Calculated properties

(0001) rhombohedral Pd$_{2}$CuSn$_{4}$ surface (R$\bar{3}$m, rhombohedral), 9.0 Å thick
functional: r²SCAN
average nearest-neighbor distance: 2.674 Å
vertical distance between the film's topmost and bottommost nuclei: 7.142 Å
minimum distance between any two atoms: 2.603 Å

(10$\bar{1}$0) hexagonal BaNi$_{2}$Ge surface (P6$_{3}$/mmc, hexagonal), 3.6 Å thick
functional: r²SCAN
average nearest-neighbor distance: 2.500 Å
vertical distance between the film's topmost and bottommost nuclei: 2.213 Å
minimum distance between any two atoms: 2.294 Å